First-principles data

Mg$_{2}$Pd$_{2}$In$_{3}$ [C2/m] by DFT (PBEsol) -> calculated band-gap energy 0.0 eV
Ge7Si5C2 [R3m], P substituting for Ge (site 7 of 7), 14.3% P by LAK -> density of states N(E) averaged over approximately E$_{F}$ ± 0.4 eV 0.107 states/eV per atom
CuZn$_{3}$InS$_{5}$ [P1], silicon replacing indium (SiIn) (site 1 of 2), 1 of 4 replaced by DFT (PBEsol) (remark: doubtful: the moment doesn't fit the electron count, so bands are partly filled on this k-mesh) -> net spin magnetisation per cell 0.750 μB, largest atomic spin magnetic moment 0.150 μB
NaNpCO$_{5}$(100) surface [Pmn2$_{1}$], film thickness 4.9 Å by BEEF-vdW -> net spin moment 0.2 μ_B/atom
Rb2MoO2S2 [C2/c], (001) surface, 8.4 Å film by DFT-LDA -> calculated band-gap energy 2.6 eV
Cd7ZnS5Se3 [P3m1], neutral S-on-Se antisite (site 3 of 3), 48-atom cell, from the pure elements by DFT (PBEsol) -> energy of formation -0.3 eV
osmium ditelluride(010) surface [Pnnm], film thickness 12.8 Å by N12 (remark: doubtful: the gap is so narrow that the bands may be crossed or inverted) -> calculated E$_{g}$^dir 0.282 eV
Mg3Y2Cu [R-3m], neutral Y vacancy, 24-atom cell by LDA+SOC -> density of states N(E) averaged over approximately E$_{F}$ ± 0.4 eV 0.966 states/eV per atom